First-principles data

According to GFN1-xTB (tight binding), graphite (carbon) [P6₃/mmc] ((0001)-plane biaxial strain: +1.5%, cell clamped out of plane) has an energy relative to the unstrained structure of 17.26 meV atom⁻¹ and an average in-plane stress (σ_xx + σ_yy)/2 (tensile > 0) of 20.76 GPa. According to rigid-ion Morse (force field), ordered Mg₀.₇₅Zn₀.₂₅O [P4/mmm] ((001)-plane biaxial strain: -2.4%, cell clamped out of plane) has an energy relative to the unstrained structure of 15.37 meV atom⁻¹ and an average in-plane stress (σ_xx + σ_yy)/2 (tensile > 0) of -11.79 GPa. At the PBEsol level, SrMg₂Sb₂ [P3̄m1] ((0001)-plane biaxial strain: +2%, cell clamped out of plane) shows an energy relative to the unstrained structure of 7.362 meV atom⁻¹ and an average in-plane stress (σ_xx + σ_yy)/2 (tensile > 0) of 1.921 GPa. At the GFN1-xTB (tight binding) level, rock-salt titanium mononitride [Fm3̄m] (-1.2% [110] uniaxial strain) shows an energy relative to the unstrained structure of 0.999 meV atom⁻¹ and a σ_uniaxial (tensile > 0) of -3.311 GPa. According to PBEsol+D3(BJ), α′-Ag3In [Pm-3m] (-0.5% biaxial strain in the (001) plane) (remark: doubtful: the k-mesh, or the interpolation on it, may be too coarse) has an energy relative to the unstrained structure of -0.034 meV atom⁻¹ and an average in-plane stress (σ_xx + σ_yy)/2 (tensile > 0) of 0.012 GPa. According to PBEsol+D3(BJ), zinc-blende AlP [F-43m] (-1.2% biaxial strain in the (001) plane) has an energy relative to the unstrained structure of 2.369 meV atom⁻¹ and an average in-plane stress (σ_xx + σ_yy)/2 (tensile > 0) of -1.567 GPa. At the PBEsol level, antifluorite lithium sulphide [Fm3̄m] (-3% [111] uniaxial strain, lateral dimensions fixed) shows an energy relative to the unstrained structure of 4.385 meV atom⁻¹ and a σ_uniaxial (tensile > 0) of -2.855 GPa. At the PBE+D3(BJ) level, Zn2SSe [P3m1] (-0.5% biaxial strain in the (0001) plane) shows an energy relative to the unstrained structure of 0.617 meV atom⁻¹ and an average in-plane stress (σ_xx + σ_yy)/2 (tensile > 0) of -0.710 GPa. According to MEAM (force field), B2 PdCu [Pm-3m] (+2% uniaxial strain along [110]) has an energy relative to the unstrained structure of 1.169 meV atom⁻¹ and a σ_uniaxial (tensile > 0) of 1.610 GPa. At the PBEsol level, wurtzite zinc telluride ((0001) in-plane biaxial strain of -2.4%) shows an energy relative to the unstrained structure of 11.60 meV atom⁻¹ and an average in-plane stress (σ_xx + σ_yy)/2 (tensile > 0) of -2.767 GPa. At the GFN1-xTB (tight binding) level, c-boron phosphide (+2% [111] uniaxial strain, lateral dimensions fixed) shows an energy relative to the unstrained structure of 5.417 meV atom⁻¹ and a σ_uniaxial (tensile > 0) of 7.122 GPa. According to PET-OMat-S+D3(BJ) (machine-learned potential), cubic gallium(III) arsenide (under +1.5% shear between [110] and [001]) has an energy relative to the unstrained structure of 0.894 meV atom⁻¹ and a shear component of the stress tensor of 0.796 GPa. According to PET-MAD-S 1.6 (machine-learned potential), cubic indium(III) phosphide [F4̄3m] ((001) in-plane biaxial strain of -0.5%) has an energy relative to the unstrained structure of 0.332 meV atom⁻¹ and an average in-plane stress (σ_xx + σ_yy)/2 (tensile > 0) of -0.410 GPa. At the CHGNet 0.3.0 (machine-learned potential) level, WC-type niobium mononitride (-2% [112̄0] uniaxial strain) shows an energy relative to the unstrained structure of 1.422 meV atom⁻¹ and a σ_uniaxial (tensile > 0) of -1.887 GPa. At the MACE-MPA-0 (machine-learned potential) level, B11 TiAg [P4/nmm] ((001) in-plane biaxial strain of +3%) shows an energy relative to the unstrained structure of 7.512 meV atom⁻¹ and an average in-plane stress (σ_xx + σ_yy)/2 (tensile > 0) of 1.993 GPa. According to AM05, NaNCO [R3m] (-1% biaxial strain in the (11-20) plane) has an energy relative to the unstrained structure of 0.805 meV atom⁻¹ and an average in-plane stress (σ_xx + σ_yy)/2 (tensile > 0) of -0.614 GPa. According to PET-MAD-S 1.6+D3(BJ) (machine-learned potential), B3N2As [I-4m2] (-3% uniaxial strain along [100], other dimensions held) has an energy relative to the unstrained structure of 10.51 meV atom⁻¹ and a σ_uniaxial (tensile > 0) of -14.14 GPa. At the GFN1-xTB (tight binding) level, BN (boron nitride) [P6̄m2] ((0001) in-plane biaxial strain of -1%) shows an energy relative to the unstrained structure of 6.399 meV atom⁻¹ and an average in-plane stress (σ_xx + σ_yy)/2 (tensile > 0) of -11.35 GPa. According to GFN1-xTB (tight binding), face-centered cubic palladium (under +1.12% shear between [110] and [001]) has an energy relative to the unstrained structure of 0.077 meV atom⁻¹ and a shear component of the stress tensor of 0.221 GPa. At the PET-OMat-S (machine-learned potential) level, AlSb [F-43m] (+1.5% uniaxial strain along [111]) shows an energy relative to the unstrained structure of 1.826 meV atom⁻¹ and a σ_uniaxial (tensile > 0) of 1.293 GPa. According to PET-OMat-S (machine-learned potential), ordered Ga₀.₅Al₀.₅N [P4/mmm] (+0.75% [110] uniaxial strain) has an energy relative to the unstrained structure of 0.386 meV atom⁻¹ and a σ_uniaxial (tensile > 0) of 1.797 GPa. According to SevenNet-l3i5 (machine-learned potential), GaBP2 [P-4m2] (+1% biaxial strain in the (001) plane) has an energy relative to the unstrained structure of 1.765 meV atom⁻¹ and an average in-plane stress (σ_xx + σ_yy)/2 (tensile > 0) of 1.886 GPa. According to PBE+D3, MgGeN2 [P3m1] (+3% biaxial strain in the (0001) plane) has an energy relative to the unstrained structure of 19.13 meV atom⁻¹ and an average in-plane stress (σ_xx + σ_yy)/2 (tensile > 0) of 7.998 GPa. At the AM05 level, B₃N₂P [I4̄m2] ((100) in-plane biaxial strain of -1%) shows an energy relative to the unstrained structure of 3.557 meV atom⁻¹ and an average in-plane stress (σ_xx + σ_yy)/2 (tensile > 0) of -7.309 GPa. According to PBE, TiSiC₂ [P3m1] (-1% [11̄00] uniaxial strain) has an energy relative to the unstrained structure of 0.960 meV atom⁻¹ and a σ_uniaxial (tensile > 0) of -2.577 GPa. At the PET-OMat-S (machine-learned potential) level, rutile SnO2 [P42/mnm] (+1.5% biaxial strain in the (001) plane) shows an energy relative to the unstrained structure of 4.456 meV atom⁻¹ and an average in-plane stress (σ_xx + σ_yy)/2 (tensile > 0) of 3.651 GPa. According to PET-MAD-S 1.6 (machine-learned potential), hexagonal lanthanum(III) oxide [P3̄m1] (-0.5% [112̄0] uniaxial strain) has an energy relative to the unstrained structure of 0.092 meV atom⁻¹ and a σ_uniaxial (tensile > 0) of -0.325 GPa. According to PET-MAD-S 1.6 (machine-learned potential), InAl2BN4 [P-42m] (+2% uniaxial strain along [001]) has an energy relative to the unstrained structure of 2.892 meV atom⁻¹ and a σ_uniaxial (tensile > 0) of 4.647 GPa. At the optB88-vdW level, rhombohedral Sb [R-3m] (-1% biaxial strain in the (0001) plane) shows an energy relative to the unstrained structure of 1.867 meV atom⁻¹ and an average in-plane stress (σ_xx + σ_yy)/2 (tensile > 0) of -0.908 GPa. According to PET-OMAD-S (machine-learned potential), MgZnO2 [R-3m] (-0.75% biaxial strain in the (11-20) plane) has an energy relative to the unstrained structure of 1.252 meV atom⁻¹ and an average in-plane stress (σ_xx + σ_yy)/2 (tensile > 0) of -2.765 GPa. According to Tersoff (force field), 2H-SiC [P63mc] (+1.5% biaxial strain in the (10-10) plane) has an energy relative to the unstrained structure of 7.697 meV atom⁻¹ and an average in-plane stress (σ_xx + σ_yy)/2 (tensile > 0) of 7.755 GPa. According to PET-OMAD-S (machine-learned potential), CrB-type calcium monosilicide ((001) in-plane biaxial strain of +1.6%) has an energy relative to the unstrained structure of 4.046 meV atom⁻¹ and an average in-plane stress (σ_xx + σ_yy)/2 (tensile > 0) of 1.694 GPa.